Calculated properties

[DFT-PBE] Bi2SbS3 (space group P-3m1), at 2 GPa: calculated VBM–CBM gap = 0.00 eV
[PBE+U] HgCoVO4 (space group Cmcm): magnetization M = 0.57 μ_B/atom